When Be2Al2CSeS2 in P-4m2 is calculated with r2SCAN meta-GGA, the incompressibility is 105 GPa.